rev-vdW-DF2 on r2SCAN+rVV10 geometries gives the reaction Si-O + HBr → Si-Br + H-O of one molecule with one Si-O bond in SiO2 glass (attack on Si bonded to 4 O, cleaving one typical 1.6 Å bond to O that bridges 2 Si at 165°) (remark: barely checked against measurements; a learned potential made the glass; probably about 0.2 eV too low, to judge by coupled cluster on molecules; the attacked bond doesn't fully break) a reaction barrier measured from the free molecule and the empty glass of 1.80 eV and an activation energy Ea from the lowest-energy pre-reaction state at the bond of 2.21 eV.
rev-vdW-DF2//r2SCAN+rVV10 predicts that the reaction [C2H2N3]* + Hf(NMe2)4 → NMe2* + [C2H2N3]Hf(NMe2)3 (Hf(NMe2)4 = tetrakis(dimethylamido)hafnium) at a full inhibitor layer of 1,2,4-triazole (bound by triazole + NH2* → C2H2N3* + NH3; 3.4 per nm²) on amorphous Si3N4 film surface with NH2 and NH site densities of 4.3 and 4.3 nm⁻², respectively (1.16 nm² supercell) (remark: not checked against measurements; its edge-sharing tetrahedra may be unusually reactive; one patch of a glass that a learned potential made; the slab has a lower form) has an ETS relative to the separated reactants of 0.81 eV, a surface reaction barrier starting from the adsorbed state of 1.82 eV, a reaction energy from the separated reactants to the adsorbed products of -1.69 eV and a reaction energy to the fully separated products, referenced to the separated reactants of -0.86 eV.
rev-vdW-DF2//r2SCAN+rVV10 predicts that the reaction HfCp(NMe2)3 → C11H22HfN3* + H* (by C-H scission; HfCp(NMe2)3 = (cyclopentadienyl)tris(dimethylamido)hafnium) at a full inhibitor layer of hexafluoroacetylacetone (enol) (bound by Hhfac → C5HO2F6* + ½ H2; 2.0 per nm²), less one molecule per cell, on bare W(110) (1.48 nm² cell) (remark: not checked against measurements; an unconfirmed saddle) has an ETS relative to the separated reactants of -1.23 eV, a surface reaction barrier starting from the adsorbed state of 1.10 eV and a transition-state destabilization by the inhibitor (positive if raised), inhibited minus uninhibited surface at their respective best sites of 1.44 eV.
r2SCAN+rVV10 gives the reaction HfCl4 → HfCl3* + Cl* at a full inhibitor layer of hexanethiol (bound by HexSH → C6H13S* + ½ H2; 5.7 per nm²), less one molecule per cell, on bare ruthenium(0001) (1.57 nm² supercell) (remark: not checked against measurements; the inhibitors move aside, over an unknown barrier; the top may be a constrained point on the way into the layer) an ETS relative to the separated reactants of 0.58 eV and a transition-state destabilization by the inhibitor (positive if raised), inhibited minus uninhibited surface at their respective best sites of 3.40 eV.
ωB97M-V//r2SCAN+rVV10 gives the reaction O-H* + MoCp2H2 → O-MoH2(C5H5)* + CpH (MoCp2H2 = bis(cyclopentadienyl)dihydridomolybdenum) at a full inhibitor layer of (dimethylamino)trimethylsilane (bound by SiMe3(NMe2) + H* → SiC3H9* + C2H7N; 2.7 per nm²) on amorphous Al2O3 film surface with an areal OH density of 7.2/nm² (1.11 nm² supercell) (remark: not checked against measurements; from a constrained structure, not a true saddle; one patch of a glass that a learned potential made; the slab has a lower form) an ETS relative to the separated reactants of 3.99 eV, a surface reaction barrier starting from the adsorbed state of 4.76 eV and a transition-state destabilization by the inhibitor (positive if raised), inhibited minus uninhibited surface at their respective best sites of 3.06 eV.
optB88-vdW//r2SCAN+rVV10 gives the reaction O-H* + Ru(EtCp)2 → O-Ru(EtCp)* + EtCpH (Ru(EtCp)2 = bis(ethylcyclopentadienyl)ruthenium) at a full inhibitor layer of trimethoxy(propyl)silane (bound by Si(nPr)(OMe)3 + H* → SiC5H13O2* + CH4O; 2.5 per nm²) on amorphous HfO2 film surface with an areal OH density of 6.7/nm² (1.19 nm² supercell) (remark: not checked against measurements; from a constrained structure, not a true saddle; one patch of a glass that a learned potential made) an ETS relative to the separated reactants of 3.47 eV, a surface reaction barrier starting from the adsorbed state of 4.44 eV and a transition-state destabilization by the inhibitor (positive if raised), inhibited minus uninhibited surface at their respective best sites of 3.07 eV.